| formula | space group | method | volume [Å³/atom] |
|---|---|---|---|
| SbB$_{4}$P$_{5}$ | R3m | DFT (PBEsol) | 14 |
| TiSrB$_{4}$ | P6/mmm | MACE-MPA-0 (machine-learned potential) | 11 |